Computed values

## Pd3Au2Al (space group Cmmm), (010) surface, 12.4 Å film
DFT (PBEsol) results
density of states within about 0.2 eV of the Fermi level: 0.280 states/eV per atom

## cadmium mercury zinc telluride (CdHg₂Zn₃Te₆) (space group Cm), neutral Zn vacancy (V_Zn) (site 2 of 3), 36-atom cell, chemical potentials of the pure elements
r2SCAN meta-GGA results
formation energy: 2.4 eV

## cotunnite HfO₂ (space group Pnma), As on the O site (As_O) (3-fold site), 1 in every 16 substituted
r²SCAN+D3(BJ)-ATM results
computed gap between filled and empty levels: 0.843 eV

## HgTeCl (space group P-1), sheet, 1 layer
mBEEF results
electron affinity: 4.3 eV

## barium scandium lead oxide (Ba₃ScPb₂O₉) (space group P3̄m1), neutral Pb vacancy (V_Pb), 30-atom supercell
SG4 results
remark: doubtful: the cell, or its vacuum, may be too small for this result
density of states within about 0.4 eV of the Fermi level: 0.563 states/eV per atom

## intermetallic Co₅Al₆ (space group Immm)
OFR2 results
remark: doubtful: it includes the strain energy of another functional's geometry
formation energy: -0.5 eV per atom

## sodium barium tantalum oxide (NaBa₃Ta₂O₉) (space group P3̄m1)
r2SCAN meta-GGA results
density of states within about 0.4 eV of the Fermi level: 0.644 states/eV per atom

## Ta2NiAl3 (space group P63/mmc), (10-10) surface, 8.8 Å film
PET-OMat-S (machine-learned potential) results
surface energy: 2.1 J/m²

## Au3Ag2In4 (space group P3m1), neutral In-on-Au antisite (next to 4 Ag and 4 In), 36-atom cell
r²SCAN+SOC results
density of states within about 0.4 eV of the Fermi level: 0.331 states/eV per atom

## BaCu3S3 (space group R-3)
optB88-vdW results
density of states within about 0.4 eV of the Fermi level: 0.644 states/eV per atom

## calcium zinc antimonide (Ca₅Zn₂Sb) (space group Fmmm), neutral Sb vacancy (V_Sb), 32-atom cell, chemical potentials of the pure elements
DFT-LDA results
remark: doubtful: it includes the strain energy of another functional's geometry
formation energy: 3.1 eV

## Li₂TlAsI₆ (112̄0) surface (space group R3̄), 10.8 Å thin film
HSE06 hybrid DFT results
computed smallest direct gap: 2.603 eV